First-principles data

When tetragonal AlTiZrSc in #129 is calculated with r²SCAN, the aluminum electric field gradient (V$_{zz}$) is 1.33 ×10²¹ V/m², the EFG asymmetry parameter η at the Al site is 0.00, the modulus of the aluminum nuclear quadrupole coupling e²Qq/h is 4.72 MHz and the frequency of the uppermost Al NQR line is 1.41 MHz.